First-principles data

amorphous SiO2 with a surface Si-CH3 density of 4.1 nm⁻², surface Si atom (bonded to 3 O, and to O of the adsorbate; 1.5 Å below the adsorbate-free surface's top heavy atom) beside reacted O3 (split into CH3O (with CH3 from the slab, with no bond to the surface) and O2 (on C and Si)), 0.69 nm⁻² coverage | r2SCAN ΔSCF on r2SCAN+rVV10 geometries (remark: its lab check passed, but had no case like this; one small patch, and a learned potential made the glass; other products may be lower) | core-level Si 2p3/2 binding energy (from the vacuum level of the adsorbate-free surface, calibrated to one measured line) 107.94 eV | core-level Si 2p3/2 binding-energy shift (relative to the substrate's own line) -0.15 eV | initial-state part of the Si 2p3/2 shift (relative to the substrate's own line) -0.22 eV | final-state (screening) part of the Si 2p3/2 shift (relative to the substrate's own line) 0.07 eV
2×1-reconstructed Si(100) slab with both atoms of every dimer singly F-terminated, surface Si atom (bonded to F and 2 Si, and to F of the adsorbate; 1.4 Å below the adsorbate-free surface's top heavy atom; one of 2 alike) beside reacted XeF2 (split into Xe (with no bond to the surface) and 2 × F (on Si)), 0.85 nm⁻² coverage | r2SCAN ΔSCF on r2SCAN+rVV10 geometries (remark: its lab check passed, but had no case like this; other products may be lower) | core-level Si 2p3/2 binding energy (from the vacuum level of the adsorbate-free surface, calibrated to one measured line) 107.76 eV | core-level Si 2p3/2 binding-energy shift (relative to the substrate's own line) 2.22 eV | initial-state part of the Si 2p3/2 shift (relative to the substrate's own line) 1.27 eV | final-state (screening) part of the Si 2p3/2 shift (relative to the substrate's own line) 0.95 eV
clean C54-TiSi2(001), surface Si atom (bonded to Si and 4 Ti, and to Hf of the adsorbate; 0.2 Å below the adsorbate-free surface's top heavy atom; one of 2 alike) beside intact adsorbed HfCl4, 0.64 nm⁻² coverage | PBEsol ΔSCF on r2SCAN+rVV10 geometries (remark: its lab check passed, but had no case like this; the thin slab distorts; the surface is metastable, as it has a lower form; partly dissociated, with a bond stretched by over 18%) | core-level Si 2p3/2 binding energy (from the Fermi level, calibrated to one measured line) 99.02 eV | core-level Si 2p3/2 binding-energy shift (relative to the substrate's own line) -0.14 eV
bare β-Si3N4 (0001) surface, surface Si atom (bonded to 4 N, and to Zn of the adsorbate; 1.8 Å below the adsorbate-free surface's top heavy atom) beside reacted ZnEt2 (split into C2H5Zn (on N and Si) and C2H5 (on Si)), 0.67 nm⁻² coverage | r2SCAN ΔSCF on r2SCAN+rVV10 geometries (remark: its lab check passed, but had no case like this; the surface is metastable, as it has a lower form; other products may be lower) | core-level Si 2p3/2 binding energy (from the vacuum level of the adsorbate-free surface, calibrated to one measured line) 106.99 eV | core-level Si 2p3/2 binding-energy shift (relative to the substrate's own line) 0.18 eV | initial-state part of the Si 2p3/2 shift (relative to the substrate's own line) 0.24 eV | final-state (screening) part of the Si 2p3/2 shift (relative to the substrate's own line) -0.06 eV
clean NiSi(010) (Pnma setting, b the shortest axis), surface Si atom (bonded to 4 Ni and Si, and to F of the adsorbate; 0.1 Å above the adsorbate-free surface's top heavy atom) beside reacted SiMe3F (split into C3H9Si (on Si) and F (on Si)), 0.89 nm⁻² coverage | RPBE ΔSCF on r2SCAN+rVV10 geometries (remark: its lab check passed, but had no case like this; the thin slab distorts; the surface is metastable, as it has a lower form; other products may be lower) | core-level Si 2p3/2 binding energy (from the Fermi level, calibrated to one measured line) 100.12 eV | core-level Si 2p3/2 binding-energy shift (relative to the substrate's own line) 0.44 eV
Si0.5Ge0.5(100)-(2×1), with one H on each dimer atom, surface Si atom (bonded to 2 Si and Ge, and to O of the adsorbate; 1.0 Å below the adsorbate-free surface's top heavy atom) beside reacted MoO2Cl2 (split into Cl2HMoO (with H from the slab, on Ge) and O (on Si)), coverage 0.82 per nm² | HSE06 ΔSCF on r2SCAN+rVV10 geometries (remark: its lab check passed, but had no case like this; one random arrangement of the alloy; other products may be lower) | core-level Si 2p3/2 binding energy (from the vacuum level of the adsorbate-free surface, calibrated to one measured line) 104.68 eV | core-level Si 2p3/2 binding-energy shift (relative to the substrate's own line) 0.68 eV
adsorbate-free (111) surface of CoSi2 with Si/Co/Si as its top three atomic layers, surface Si atom (bonded to 3 Co, and to S of the adsorbate; 0.2 Å above the adsorbate-free surface's top heavy atom) beside adsorbed atomic S, 0.91 nm⁻² coverage | r2SCAN ΔSCF on r2SCAN+rVV10 geometries (remark: its lab check passed, but had no case like this; a bond of the surface opens) | core-level Si 2p3/2 binding energy (from the Fermi level, calibrated to one measured line) 99.26 eV | core-level Si 2p3/2 binding-energy shift (relative to the substrate's own line) -0.13 eV | initial-state part of the Si 2p3/2 shift (relative to the substrate's own line) 0.10 eV | final-state (screening) part of the Si 2p3/2 shift (relative to the substrate's own line) -0.23 eV
pristine iridium (111) substrate, Si atom (in SiH; bonded to H, and to 3 Ir of the surface) of the adsorbed product of the step SiH2Cl* → SiH2* + Cl* (earlier: SiH2Cl2 dissociates at its bond to Cl), 0.98 nm⁻² coverage | RPBE ΔSCF on r2SCAN+rVV10 geometries (remark: its lab check passed, but had no case like this; one H had left the Si atom beforehand, which the equation doesn't show; the product may have lower forms) | core-level Si 2p3/2 binding energy (from the Fermi level, calibrated to one measured line) 99.55 eV